| Formula | Space group | Theory | Result |
|---|---|---|---|
| NaScTi2O6 | R3 | HSE | calculated direct band gap 4.993 eV |
| Ga4P3Sb | I-42m | B3LYP | calculated direct band gap 1.966 eV; median of the energy distribution of optical transitions 5.124 eV |
| Mg2Be3SSe4 | R3m | evGW@r2SCAN | calculated direct band gap 4.655 eV |
| Mg3BN3 | P4/mmm | GGA-PBEsol | calculated direct band gap 0.367 eV |